Computed values

crystal; symmetry; functional; calculated band gap [eV]
KBiHf₂O₆; Pmm2, #25; SCAN; 3.7